r2SCAN+rVV10 gives Cs2HgGeTe4 [I-42m] a total magnetic moment per atom of 0.00 Bohr magnetons per atom.
r²SCAN predicts that KLiGeF6 [F-43m, cubic] has a total magnetic moment per atom of 0.00 Bohr magnetons per atom.
r2SCAN+U predicts that CoHfF6 [P-1, triclinic] has a total magnetic moment per atom of 0.00 Bohr magnetons per atom.
r²SCAN gives PrMg3Zn4 [P4/mmm, tetragonal] (remark: 4f moments left out) a total magnetic moment per atom of 0.00 Bohr magnetons per atom.
r2SCAN+rVV10 predicts that TlAlTe2 [C2/m] has a total magnetic moment per atom of 0.00 Bohr magnetons per atom.
r²SCAN gives Be5AlC3 [R-3m] a total magnetic moment per atom of 0.00 Bohr magnetons per atom.
r2SCAN+rVV10 gives BC8N [P3m1, trigonal] a total magnetic moment per atom of 0.00 Bohr magnetons per atom.
r²SCAN predicts that LiV5O8 [R-3m] has a total magnetic moment per atom of 0.00 Bohr magnetons per atom.